[r²SCAN with semicore states] amorphous oxide with a metal composition of In:Ga:Zn = 4:1:1, O atom (bonded to 3 In and 1 Zn at 1.94 to 2.28 Å), defect-free, quenched sample 3 (remark: such values missed their lab check; a learned potential made the glass): ¹⁷O quadrupole coupling constant (C_Q) = 3.59 MHz
[r²SCAN with semicore states] low-density amorphous structure of InGaZnO4 at 4.75 grams per cubic centimetre, O atom (bonded to 1 In, 2 Ga and 1 Zn at 1.89 to 2.27 Å), defect-free, quenched sample 3 (remark: such values missed their lab check; a learned potential made the glass): ¹⁷O quadrupole coupling constant (C_Q) = -3.28 MHz
[r2SCAN] amorphous In-Ga oxide (In:Ga = 3:1), O atom (bonded to 3 In and 1 Ga at 2.02 to 2.30 Å), defect-free, quenched sample 3 (remark: such values missed their lab check; a learned potential made the glass): ¹⁷O quadrupole coupling constant (C_Q) = 1.87 MHz, quadrupole asymmetry parameter η = 0.43
[LAK on r²SCAN geometries] amorphous In-Ga oxide (In:Ga = 1:2), O atom (bonded to 1 In and 3 Ga; 2.81 Å from the defect) at interstitial H (charge -1; as H on metal; nearest metals Ga at 1.5 Å, Ga at 2.2 Å, Ga at 2.8 Å, Ga at 3.1 Å and Ga at 3.7 Å) (remark: such values missed their lab check; a learned potential made the glass; usually not the lowest form at this charge; includes a lasting rearrangement of the glass): ¹⁷O quadrupole coupling constant (C_Q) = -1.70 MHz
[r2SCAN] amorphous In-Ga oxide (In:Ga = 1:1), O atom (bonded to 3 In and 1 Ga; to 2 In and 1 Ga without the defect; 2.48 Å from the defect) at an O vacancy (charge +2; the missing O was bonded to 2 In and 1 Ga; nearest metals In at 2.1 Å, Ga at 2.5 Å, In at 2.6 Å, In at 3.2 Å and In at 3.3 Å) (remark: such values missed their lab check; a learned potential made the glass; includes a lasting rearrangement of the glass): ¹⁷O quadrupole coupling constant (C_Q) = 3.62 MHz, quadrupole asymmetry parameter η = 0.32
[LAK on r²SCAN geometries] amorphous oxide of In and Zn in the atomic ratio 2:1, O atom (bonded to 4 In; 3.84 Å from the defect) at an O vacancy (charge +2; the missing O was bonded to 3 In and 1 Zn; nearest metals Zn at 1.9 Å, In at 2.3 Å, In at 2.6 Å, In at 2.7 Å and In at 3.2 Å) (remark: such values missed their lab check; a learned potential made the glass): ¹⁷O quadrupole coupling constant (C_Q) = -1.60 MHz
[HSE06 on r²SCAN geometries] amorphous In-Zn oxide (In:Zn = 1:5), O atom (bonded to 4 Zn; 3.73 Å from the defect) at interstitial H (charge +1; as a hydroxyl; nearest metals Zn at 2.4 Å, Zn at 2.5 Å, Zn at 2.5 Å, Zn at 2.6 Å and Zn at 2.7 Å) (remark: such values missed their lab check; a learned potential made the glass; includes a lasting rearrangement of the glass): ¹⁷O quadrupole coupling constant (C_Q) = -2.37 MHz
[r2SCAN] am-In2O3, O atom (bonded to 4 In; 3.25 Å from the defect) at an O vacancy (charge +2; the missing O was bonded to 3 In; nearest metals In at 2.5 Å, In at 2.7 Å, In at 2.8 Å, In at 2.9 Å and In at 3.6 Å) (remark: such values missed their lab check; a learned potential made the glass): ¹⁷O quadrupole coupling constant (C_Q) = 4.35 MHz, quadrupole asymmetry parameter η = 0.33
[r2SCAN] amorphous oxide of In and Ga in the atomic ratio 2:1, O atom (bonded to 2 In and 1 Ga; 3.06 Å from the defect) at an O vacancy holding one H (charge -1; as H on metal; the missing O was bonded to 2 In and 1 Ga; nearest metals In at 1.8 Å, In at 2.2 Å, Ga at 2.9 Å, Ga at 3.2 Å and Ga at 3.2 Å) (remark: such values missed their lab check; a learned potential made the glass; it may ionize in a larger cell; metals trap two of the electrons, and in HSE06 such forms are almost never as stable as charge +1): ¹⁷O quadrupole coupling constant (C_Q) = 6.10 MHz, quadrupole asymmetry parameter η = 0.34
[r2SCAN] amorphous oxide with a metal composition of In:Ga:Zn = 1:3:2, O atom (bonded to 1 In, 1 Ga and 1 Zn; 2.87 Å from the defect) at an O vacancy holding one H (charge -1; as H on metal; the missing O was bonded to 2 In, 1 Ga and 1 Zn; nearest metals In at 2.0 Å, In at 2.2 Å, Ga at 2.2 Å, Zn at 2.3 Å and Ga at 3.5 Å) (remark: such values missed their lab check; a learned potential made the glass; metals trap two of the electrons, and in HSE06 such forms are almost never as stable as charge +1): ¹⁷O quadrupole coupling constant (C_Q) = 4.64 MHz, quadrupole asymmetry parameter η = 0.65
[LAK on r²SCAN geometries] amorphous oxide with a metal composition of In:Ga:Zn = 2:1:2, O atom (bonded to 1 In, 1 Ga and 2 Zn; 3.63 Å from the defect) at an O vacancy (charge +2; the missing O was bonded to 1 Ga and 3 Zn; nearest metals Ga at 1.8 Å, Zn at 2.0 Å, Zn at 2.2 Å, Zn at 2.7 Å and In at 3.6 Å) (remark: such values missed their lab check; a learned potential made the glass): ¹⁷O quadrupole coupling constant (C_Q) = 2.94 MHz
[r2SCAN] amorphous oxide with a metal composition of In:Ga:Zn = 2:3:1, O atom (of a hydroxyl; neighbours Ga at 1.93 Å (which has 4 O), In at 2.17 Å (6 O); H at 0.986 Å; 0.99 Å from the defect) at interstitial H (charge -1; as a hydroxyl; nearest metals Ga at 2.4 Å, In at 2.6 Å, Ga at 2.6 Å, In at 3.0 Å and Zn at 3.1 Å) (remark: such values missed their lab check; a learned potential made the glass; metals trap two of the electrons, and in HSE06 such forms are almost never as stable as charge +1): ¹⁷O quadrupole coupling constant (C_Q) = 6.88 MHz, quadrupole asymmetry parameter η = 0.38